We ran r2SCAN+rVV10 on a free-standing slab model of the (101) surface of polar orthorhombic Pmn2_1 HfO2 containing 6 cation layers (indexed on a 3.4 × 5.1 × 3.8 Å cell, 1×2 cell, with 1 × (O²⁻ added on the positive face and O²⁻ taken off on the negative face) per 52 Å² cell) (remark: not checked against measurements; it may have no barrier to the lower form; only metastable) and found that its bulk-referenced out-of-plane strain between cation planes 1 and 2 (labeled from the face with positive bound polarization charge) is -0.9 %, its bulk-referenced out-of-plane strain between cation planes 2 and 3 (labeled from the face with positive bound polarization charge) is 0.1 %, its bulk-referenced out-of-plane strain between cation planes 3 and 4 (labeled from the face with positive bound polarization charge) is 0.9 %, its bulk-referenced out-of-plane strain between cation planes 4 and 5 (labeled from the face with positive bound polarization charge) is 4.1 % and its bulk-referenced out-of-plane strain between cation planes 5 and 6 (labeled from the face with positive bound polarization charge) is 0.8 %.
We ran r2SCAN+rVV10 on an unsupported (011) nanosheet comprising 8 cationic layers of orthorhombic Pca21-ZrO2 (P ∥ c, 3 H2O(ads) per face, 38 Å² cell) (remark: not checked against measurements) and found that its bulk-referenced out-of-plane strain between cation planes 1 and 2 (labeled from the face with positive bound polarization charge) is -7.8 %, its bulk-referenced out-of-plane strain between cation planes 2 and 3 (labeled from the face with positive bound polarization charge) is 3.1 %, its bulk-referenced out-of-plane strain between cation planes 3 and 4 (labeled from the face with positive bound polarization charge) is 0.7 %, its bulk-referenced out-of-plane strain between cation planes 4 and 5 (labeled from the face with positive bound polarization charge) is 0.9 %, its bulk-referenced out-of-plane strain between cation planes 5 and 6 (labeled from the face with positive bound polarization charge) is 0.6 % and its bulk-referenced out-of-plane strain between cation planes 6 and 7 (labeled from the face with positive bound polarization charge) is -1.1 %.
When an unsupported (001) nanosheet comprising 2 cationic layers of orthorhombic Pca21-Hf0.5Zr0.5O2 (c-axis polarization, alternating hafnium and zirconium planes, uptake of 2 H2O per face, negative face gaining 1 H⁺ from the positive face, both per 26 Å² cell) is calculated with r2SCAN+rVV10 (remark: not checked against measurements), the bulk-referenced out-of-plane strain between cation planes 1 and 2 (labeled from the face with positive bound polarization charge) is -0.7 %.